| compound | space group | case | functional | remark | result |
|---|---|---|---|---|---|
| Ni$_6$Pd | R$\bar{3}$m | - | MACE-MPA-0 (machine-learned potential) | - | lowest Γ-point phonon frequency excluding acoustic modes (imaginary reported as negative) 60.97 cm⁻¹ |
| AgBiTe$_2$ | I$\bar{4}$2d | - | SCAN | - | hole eff. mass (directional harmonic avg.) 0.665 m_0 |
| CaI$_4$K$_2$ | I4/mmm | - | TPSS | - | mean atomic volume 49.2 Å3/atom |
| CO$_2$ | P4$_2$/mnm | under an applied pressure of 4 GPa | mBEEF | - | calculated VBM–CBM gap 7.57 eV |
| BaCu$_3$O$_4$ | Cmmm | +2.25% [001] uniaxial strain | PBEsol+SOC | doubtful | total magnetic moment per atom 0.06 μB/atom |
| beta-Zr | Im-3m | - | r2SCAN meta-GGA | - | DOS near E$_F$ (about ±0.2 eV) 1.774 states/eV per atom; average Fermi velocity 4.105 10⁵ m/s |
| RbSc2TlSe4 | P-6m2 | - | rSCAN | - | hole eff. mass (directional harmonic avg.) 0.590 m_0 |
| CoFe$_5$GeMn | P2/m | (100) plane strained biaxially by +3% | r2SCAN meta-GGA | - | mean atomic volume 12.5 Å3/atom |